Compound  Space group  Case  Theory  Result
CuPt-ordered In₂AsSb  R3m  -  PBEsol  DOS near EF (about ±0.4 eV) 0.073 states/eV per atom
Al₂AsP  P3m1  3 + 3 superlattice  r2SCAN  electron band mass 0.38 m0